Compound, Symmetry, Theory, E_form [eV per atom], observed
TiSb2 (titanium diantimonide), #140, DFT-r2SCAN, -0.42, -
MnS4Zn3, #156, DFT-r2SCAN, -1.01, -
SbSeSn, #12, r²SCAN+rVV10, -0.18, -
Y3Ni6Al2, Im-3m, DFT-r2SCAN, -0.53, -
BiInO4, #65, DFT-r2SCAN, -1.30, -
AlAu, #62, DFT-r2SCAN, -0.40, AlAu (phase not stated): formation enthalpy -18.5 kcal/mol (298 K)
NiAs-type CuSn, -, DFT-r2SCAN, 0.01, -
Mo6NaSe8, #148, DFT-r2SCAN, -0.71, -